First-principles data

compound, case, functional, remark, water coverage [H2O per nm²]
(001) surface of non-polar orthorhombic (Pbcn) ZrO2, "with water at a chemical potential of -1.0 eV from a free molecule's energy at 0 K, lowest termination found", r2SCAN+rVV10, not checked against measurements; the Pbcn crystal isn't quite a minimum, 7.1
(110) surface of anatase (I41/amd) TiO2, "with water at a chemical potential of -1.5 eV from a free molecule's energy at 0 K, lowest termination found", r2SCAN+rVV10, not checked against measurements, 3.9
"the (11-20) surface of α (corundum, R-3c) Al2O3", "with water at a chemical potential of -1.5 eV from a free molecule's energy at 0 K, lowest termination found", r2SCAN+rVV10, not checked against measurements, 5.6
the (010) surface of non-polar orthorhombic (Pbcn) Hf0.5Zr0.5O2, "with water at a chemical potential of -1.0 eV from a free molecule's energy at 0 K, lowest termination found", r2SCAN+rVV10, not checked against measurements, 7.8